Simulation summary

OH-terminated m-HfO₂(-111) (terminal OH: 2.3 nm⁻², bridging OH: 2.3 nm⁻²), C atom (bonded to 3 H and O; C-O 1.39 Å) of intact adsorbed Ti(OMe)4, surface concentration Γ = 0.76 nm⁻² by HSE06 ΔSCF on r²SCAN+rVV10 geometries (remark: its lab check passed, but had no case like this; a bond of the surface opens) → binding energy Eb of the carbon 1s level with respect to the vacuum level of the surface without adsorbates (calibrated to one measured line) 292.71 eV
reaction AlH3(N(CH3)3)* → AlH2(N(CH3)3)* + H* on Al-terminated Al3Ta(110) precovered with 3.6 N(CH3)2 per nm², slab area 1.4 × 10⁻¹⁴ cm² per cell by optB88-vdW//rev-vdW-DF2 (remark: the same calculation in rev-vdW-DF2 missed its lab check on clean surfaces' barriers; the layer rearranges into a higher form than its reference, and a lower one may exist; any barrier to entering the layer is left out; only an estimate, as no saddle converged) → apparent activation energy relative to the gas-phase reactant -0.65 eV
amorphous Ga-Zn oxide (Ga:Zn = 5:1), Ga atom (bonded to 5 O; 3.97 Å from the defect) at an O vacancy (charge +2; the missing O was bonded to 3 Ga; nearest metals Ga at 1.9 Å, Ga at 2.6 Å, Ga at 2.8 Å, Ga at 3.0 Å and Ga at 3.0 Å) by r²SCAN (remark: not checked against measurements; a learned potential made the glass; includes a lasting rearrangement of the glass; without the cell's charged background, about 0.2 eV higher per unit of positive charge; with the core hole its sign may differ) → Ga 1s binding energy shift in the initial-state approximation, relative to the Ga mean in the pristine film 0.02 eV, initial-state gallium 1s core-electron binding energy minus that of the same atom without the defect 0.10 eV
4H-silicon carbide, Ru at an interstitial site, 4H structure, spin-1/2 center with net charge +1 and roughly Cs symmetry by PBEsol on HSE06 geometries → net spin magnetization summed over all C sites 0.23 electrons, net spin magnetization summed over all Ru sites 0.39 electrons, net spin magnetization summed over all Si sites 0.38 electrons